We ran optB88-vdW on ZnAg₂Au in P4/mmm (on the lattice of AuCu2Zn) and found that its density of states within about 0.2 eV of the Fermi level is 0.263 states/eV per atom and its mean Fermi velocity is 10.39 10⁵ m/s. When Cu₂Pd₃ in R3̄m (at 8 GPa) is calculated with DFT (LDA), the calculated band gap is 0.00 eV. We ran DFT (r2SCAN) on ordered PbGeSe₀.₅S₀.₅Te in Pm and found that its energy of formation is -0.31 eV/atom. When Cr₇Ge in Pm3̄ (+1% biaxial strain in the (001) plane) is calculated with optB86b-vdW, the density of states within about 0.2 eV of the Fermi level is 0.949 states/eV per atom, the energy relative to the unstrained cell is 3.559 meV/atom and the mean in-plane stress, positive in tension is 4.785 GPa. When cubic spinel cadmium indate is calculated with DFT (PBEsol), the birefringence (extraordinary less ordinary index) is 0.000. We ran DFT (PBEsol) on CuZr₄ in I4/mmm and found that its phonon-limited resistivity at 300 K is 48.5 μΩ cm. We ran MACE-MPA-0 (machine-learned potential) on NiAs-type NbS in P63/mmc (-3% biaxial strain in the (10-10) plane) and found that its lowest optical phonon at the zone centre (negative if imaginary) is 150.2 cm⁻¹. When Ga₄P₃N in R3m is calculated with DFT (r2SCAN), the energy of formation is -0.36 eV/atom. We ran DFT (PBEsol) on SnGe3S2Se2 in R3m and found that its elastic constant C44 is 41.48 GPa, its Poisson's ratio (Hill average) is 0.235, its longitudinal speed of sound in a polycrystal is 4.129 km/s, its transverse speed of sound in a polycrystal is 2.429 km/s and its elastic Debye temperature is 287.4 K. When SnPd₂Li in Fm3̄m is calculated with DFT (r2SCAN) (remark: without LO-TO splitting), the top optical phonon is 343 cm-1. When lanthanum lutetium oxide in P6̄m2 is calculated with hybrid DFT (HSE06), the calculated band gap is 3.16 eV. Experimentally, LaLuO3 (perovskite, Pnma) has an optical gap of 5.6 eV. We ran MACE-MPA-0 (machine-learned potential) on AlNiPt₂Co₂ in P4mm and found that its volume is 13.0 Å³/atom.